Calculated properties

compound & space group & theory & largest atomic moment [μB] & magnetisation [T] & size of the spin polarisation at Fermi level [%] & lead of parallel spins over the best other order [meV per magnetic atom] \\
\hline
Mo$_{3}$Ge$_{2}$N$_{2}$ & #57 & r2SCAN & 0.32 & 0.03 & 8 & 468.8 \\